DFT results

## ZrTaAlC (P-6m2)
DFT-r2SCAN results
DOS at E_F with SOC: 0.40 per eV per atom
cohesive energy E_c including the spin-orbit interaction: 6.75 eV/atom